Formula  Symmetry  Case  Method  Result  experiment
SnSe2  P21/c  -  r²SCAN+D3(BJ)  length of lattice vector a 6.343 Å; lattice parameter b 18.57 Å; c 6.585 Å; ρ_calc 4.800 g/cm3; average nearest-neighbor distance 2.549 Å; β (conventional cell) 99.15 degrees  SnSe2 (trigonal, P-3m1): density = 6.01 g/cm³
CsKMgPb  P2_1/m, no. 11  -  r2SCAN  length of lattice vector a 7.129 Å; lattice parameter b 6.661 Å; c 7.760 Å; ρ_calc 3.779 g/cm3; average nearest-neighbor distance 3.368 Å; β (conventional cell) 105.8 degrees  -
Ta2WVS8  Imm2, no. 44  at 1.5 GPa  r²SCAN+D3(BJ)  length of lattice vector a 3.235 Å; lattice parameter b 23.87 Å; c 5.609 Å; ρ_calc 6.543 g/cm3; average nearest-neighbor distance 2.408 Å; shortest W–neighbor distance in the first coordination shell 2.390 Å  -
BaSrPbF6  Imm2  +2% uniaxial strain along [100]  HSE06  length of lattice vector a 4.327 Å; lattice parameter b 5.963 Å; c 12.60 Å; ρ_calc 5.579 g/cm3; average nearest-neighbor distance 2.536 Å; shortest Sr–neighbor distance in the first coordination shell 2.514 Å  -